* CaCoTeO6 (P312), neutral Li interstitial defect, 27-atom cell: WC near-Fermi-level density of states (DOS, window half-width ≈ 0.4 eV) 0.443 states/eV per atom, spin polarization around the Fermi energy -57.46 %, total magnetic moment per cell 1.996 μ_B, highest spin magnetic moment among all atomic sites 0.518 μ_B
* YWO4 (C2/c), Ti substituting for Y, 1 in 4: HSE06 near-Fermi-level density of states (DOS, window half-width ≈ 0.4 eV) 0.007 states/eV per atom, total magnetic moment per cell 3 μ_B, highest spin magnetic moment among all atomic sites 0.850 μ_B